{"compound": "amorphous SiO2 with 4.1 Si-CH3 per nm²", "system": "Si atom (in Cl3Si; bonded to 3 Cl, and to O of the surface) of reacted SiCl4 (split into Cl3Si (on O) and Cl (on Si)), coverage 0.69 per nm²", "method": "PBEsol ΔSCF on r2SCAN+rVV10 geometries", "remark": "not checked against measurements; one small patch, and a learned potential made the glass; other products may be lower", "core-level Si 2p3/2 binding-energy shift (relative to Si bonded to 4 Cl in gaseous SiCl4) [eV]": -1.60}